Computed values

CaMg2Bi2 (P-3m1), (10-11) surface, ending in Mg over Bi | r2SCAN+rVV10 | outer atoms move out from slab middle (Mg) -0.36 Å
nowackiite (Cu₆Zn₃As₄S₁₂), Mg_Cu, site 9b at 0.04 0.59 0, in the growth that favours it most | r2SCAN with HSE06 band edges (remark: further charges may be stable) | formation energy with Fermi level in mid gap 1.10 eV
HgGa4Sb4Te (R3m), interstitial H | r2SCAN+rVV10 with HSE06 band edges | transition level above valence band (+1/-1) 0.28 eV | transition level below conduction band (+1/-1) 0.29 eV
InGaSe (In content 10.4%) (P6̄m2), chemically disordered alloy | r2SCAN+rVV10 | formation energy -0.7 eV/atom
orthorhombic lanthanum indium oxide (Pnma), V_O, site 4c at 0.46 0.25 0.61 | r2SCAN with HSE06 band edges (remark: further charges may be stable) | zero phonon line (hole capture at charge +1) 2.67 eV | relaxation energy (hole capture at charge +1) 0.92 eV | mean phonon energy (hole capture at charge +1) 42 meV | lower bound on the Huang Rhys factor (hole capture at charge +1) 21.8 | classical barrier to nonradiative capture (hole capture at charge +1) 0.83 eV | emission peak if radiative (hole capture at charge +1) 1.75 eV
monoclinic HfO2 (P21/c), Ba on Hf's site next to Ta on Hf's site | r²SCAN | lowest energy found relative to the nearest pair (charge -1, 4.54 Å apart) 0.40 eV
NaSnS₂ (R3̄m), (213̄4) facet, terminated by NaSnS₂ over NaSnS₂ | r²SCAN | surface energy 0.1 J/m2
rutile-type iridium(IV) oxide, ruthenium dissolved at low concentration | r²SCAN (remark: it replaces Ir; with a chemical potential of -0.65 eV for the replaced atom) | heat of solution from its element -1.47 eV
Sr₆SeS₅ (C2/m), V_Se | HSE (remark: further charges may be stable) | transition level above valence band (+2/+1) 1.65 eV | transition level below conduction band (+2/+1) 1.71 eV | transition level above valence band (+1/0) 2.81 eV | transition level below conduction band (+1/0) 0.54 eV
zinc-blende CdTe (F-43m), Cl on Te's site next to a vacancy of Te | HSE (remark: shallow levels aren't counted) | highest stable charge 3 e
InGa₇N₈ (Cm), N_Ga, site 4b at 0.34 0.25 0.17 | r2SCAN with HSE06 band edges (remark: further charges may be stable) | transition level above valence band (+2/+1) 0.98 eV | transition level below conduction band (+2/+1) 1.71 eV | transition level above valence band (+1/0) 1.17 eV | transition level below conduction band (+1/0) 1.52 eV | transition level above valence band (0/-1) 2.08 eV | transition level below conduction band (0/-1) 0.61 eV
CoRh₂Se₄ (C2/m) | r²SCAN | calculated band gap 0.0 eV
Ba₃Al₂F₁₂ (Pnnm), Alᵢ | r2SCAN with HSE06 band edges | transition level above valence band (0/-1) 7.75 eV | transition level below conduction band (0/-1) 1.46 eV | transition level above valence band (-1/-3) 8.00 eV | transition level below conduction band (-1/-3) 1.21 eV
alpha-calcium difluoride, V_Ca–Y_Ca center | r²SCAN (remark: the host may rearrange around Y_Ca–v_Ca(+1)) | transition level above valence band (+1/0) 0.15 eV
Hf2Pd2AlSb (I-42d), Te on Sb's site | HSE | transition level above valence band (+1/0) 0.67 eV | transition level below conduction band (+1/0) 0.01 eV
YV0.25Fe0.75O3 (Pnma), random alloy | HSE | calculated band gap 2.3 eV
(Bi₀.₆₂₅Fe₀.₃₇₅)₂S₃ (Pnma), chemically disordered alloy | r2SCAN+rVV10 (remark: The cell didn't keep the structure that is given, since its atoms moved up to 1.2 Å from their sites and it was strained by 20%, so its values are those of a distorted form) | mean lengths of the given structures bonds (Bi–S) 2.79 Å | mean lengths of the given structures bonds (Fe–S) 2.39 Å
V₃MoS₈ (Cm), (100) facet, terminated by 2 S over VMo | r2SCAN+rVV10 | work function 6.2 eV
SrY₂Si₃O₁₀ (P1̄), V_Si, site 2i at 0.17 0.23 0.04 | r2SCAN with HSE06 band edges (remark: further charges may be stable) | transition level above valence band (+3/+2) 0.52 eV | transition level below conduction band (+3/+2) 6.30 eV | transition level above valence band (+2/+1) 0.57 eV | transition level below conduction band (+2/+1) 6.24 eV | transition level above valence band (+1/0) 1.95 eV | transition level below conduction band (+1/0) 4.86 eV
Sr₂GeO₄ (strontium orthogermanate) (Fddd), V_Ge | r2SCAN with HSE06 band edges (remark: further charges may be stable) | emission width at 300 K (electron capture at charge +1) 0.79 eV
C (Fd-3m), S on C's site next to S on C's site | HSE | transition level above valence band (-1/-2) 4.97 eV | transition level below conduction band (-1/-2) 0.34 eV
Ni₂HfSb (P6₃/mmc), niobium dissolved at low concentration | r²SCAN (remark: it replaces Hf) | heat of solution at saturation 0.16 eV | change of volume -2.7 Å³ per solute atom
NbTe₄ (niobium tetratelluride) (P4/mcc), (100) facet, terminated by Te over Te and Nb | r2SCAN+rVV10 | tensile surface stress averaged over directions 0.7 N/m
GaCrSnO6 (P42nm), (110) surface, ending in O over 2 O | r²SCAN | outer atoms move out from slab middle (O) -0.07 Å
Ca₂Mg(PO₄)₂·2H₂O (P1̄), V_O, site 2i at 0.07 0.95 0.28, in the growth that favours it most | r2SCAN with HSE06 band edges (remark: further charges may be stable) | formation energy with Fermi level at valence band top (charge +2) -3.32 eV | formation energy with Fermi level at valence band top (charge 0) 2.06 eV
Ca3PI3 (I4132), (310) surface, ending in half a plane of I over Ca, from the bulk band edges | HSE | electron affinity 2.5 eV
4H-carborundum, P_Si–C_Si center | HSE (remark: shallow levels aren't counted) | highest stable charge 1 e | lowest stable charge -1 e
clinopyroxene magnesium metagermanate (C2/c), Al_Ge | HSE | transition level above valence band (0/-1) 1.29 eV | transition level below conduction band (0/-1) 3.30 eV
tetragonal silver indium disulfide, V_S | HSE (remark: further charges may be stable) | transition level above valence band (+2/0) 0.58 eV | transition level below conduction band (+2/0) 0.95 eV
Ti₇TaC₈ (Fm3̄m), magnesium dissolved at low concentration | r²SCAN (remark: it replaces Ti; with a chemical potential of -1.97 eV for the replaced atom) | heat of solution from its element 2.01 eV
wurtzite gallium mononitride (P6₃mc), Fᵢ–Be_Ga center | HSE (remark: Be_Ga–F_i can rearrange into a lower defect; F_i can rearrange into a lower defect) | binding energy (positive if they attract) (Fermi level at mid-gap) 0.06 eV | binding energy (positive if they attract) (Fermi level at the conduction band's bottom) -0.55 eV | binding energy (positive if they attract) (between neutral defects) 2.17 eV
YTi₀.₈₇₅Al₀.₁₂₅O₃ (Pnma), chemically disordered alloy | r2SCAN+U | formation energy -3.6 eV/atom